Calculated properties

* bare TiN(100) slab, tricarbonyl(trimethylenemethane)ruthenium adsorbed on a full inhibitor layer of ethanethiol (bound by EtSH → C2H5S* + ½ H2; 5.0 per nm²), less one molecule per cell,, in-plane cell area 1.78 nm²: optB88-vdW//r2SCAN+rVV10 (remark: not checked against measurements) molecular ΔE_ads (negative for binding) -1.16 eV
* bare W(110), HfI4 adsorbed on a full inhibitor layer of acetic acid (bound by AcOH → C2H3O2* + ½ H2; 7.4 per nm²), 1.48 nm² cell: r2SCAN+rVV10 (remark: not checked against measurements) molecular ΔE_ads (negative for binding) -0.51 eV
* β-Si₃N₄(0001) with surface group densities of 6.0 nm⁻² (OH) and 6.0 nm⁻² (NH), ethanol adsorbed, in-plane cell area 1.50 nm²: rev-vdW-DF2//r2SCAN+rVV10 (remark: not checked against measurements; the slab has a lower form) molecular ΔE_ads (negative for binding) -0.73 eV
* a-Al₂O₃ (7.2 OH/nm²), Mo(CO)6 adsorbed on a full inhibitor layer of 2,2,6,6-tetramethyl-3,5-heptanedione (enol) (bound by Hthd + OH* → C11H19O2* + H2O; 1.8 per nm²), in-plane cell area 1.11 nm²: r2SCAN+rVV10 (remark: not checked against measurements; one patch of a glass that a learned potential made; the slab has a lower form) molecular ΔE_ads (negative for binding) -0.40 eV
* a-SiO₂ (4.1 OH/nm²), MoCl5 adsorbed on a full inhibitor layer of (3-aminopropyl)triethoxysilane (bound by APTES + H* → SiC7H18NO2* + C2H6O; 1.4 per nm²), in-plane cell area 1.45 nm²: optB88-vdW//r2SCAN+rVV10 (remark: not checked against measurements; one patch of a glass that a learned potential made; the slab has a lower form) molecular ΔE_ads (negative for binding) -0.87 eV
* Ru (0001), bare, bis(diethylamino)silane adsorbed on a full inhibitor layer of (dimethylamino)trimethylsilane (bound by SiMe3(NMe2) → SiC5H14N* + ½ H2; 1.9 per nm²), in-plane cell area 1.57 nm²: rev-vdW-DF2//r2SCAN+rVV10 (remark: not checked against measurements; it binds more strongly between the inhibitors) molecular ΔE_ads (negative for binding) -0.47 eV
* bare Cu(111), methanesulfonic acid adsorbed, 0.88 nm² cell: r2SCAN+rVV10 molecular ΔE_ads (negative for binding) -0.71 eV
* Mo (110), bare, MoO2Br2 adsorbed on a full inhibitor layer of (dimethylamino)trimethylsilane (bound by SiMe3(NMe2) → SiC5H14N* + ½ H2; 2.0 per nm²), less one molecule per cell,, in-plane cell area 1.54 nm²: rev-vdW-DF2//r2SCAN+rVV10 (remark: not checked against measurements) molecular ΔE_ads (negative for binding) -5.32 eV
* amorphous MoO3 with 4.1 OH per nm² (a model of molybdenum's native oxide), tricarbonyl(trimethylenemethane)ruthenium adsorbed on a full inhibitor layer of 3-hexyne (bound by hexyne + H* → C6H11*; 2.7 per nm²), less one molecule per cell,, 1.46 nm² cell: optB88-vdW//r2SCAN+rVV10 (remark: not checked against measurements; one patch of a glass that a learned potential made) molecular ΔE_ads (negative for binding) -1.05 eV
* hydroxylated monoclinic ZrO2(-111), with 4.5 bridging OH per nm², carrying the product of O-H* + Ru(EtCp)2 → O-Ru(EtCp)* + EtCpH, H2 adsorbed, 1.33 nm² cell: r2SCAN+rVV10 (remark: not checked against measurements; the precursor's own reaction is doubtful) molecular ΔE_ads (negative for binding) -0.19 eV
* a-HfO₂ (6.7 OH/nm²), (2,4-dimethylpentadienyl)(ethylcyclopentadienyl)ruthenium adsorbed, in-plane cell area 1.19 nm²: optB88-vdW//r2SCAN+rVV10 (remark: not checked against measurements; one patch of a glass that a learned potential made) molecular ΔE_ads (negative for binding) -1.50 eV
* a-Ta₂O₅ (4.7 OH/nm²), HfCl4 adsorbed on a full inhibitor layer of ethanol (bound by EtOH + OH* → C2H5O* + H2O; 4.7 per nm²), in-plane cell area 1.27 nm²: HSE06-D3(BJ)//r2SCAN+rVV10 (remark: not checked against measurements; one patch of a glass that a learned potential made; the slab has a lower form) molecular ΔE_ads (negative for binding) -0.57 eV
* bare (100)-oriented Ge surface reconstructed into a p(2×2) pattern of tilted dimers, GeH4 adsorbed, in-plane cell area 1.28 nm²: HSE06-D3(BJ)//r2SCAN+rVV10 (remark: not checked against measurements) molecular ΔE_ads (negative for binding) -0.51 eV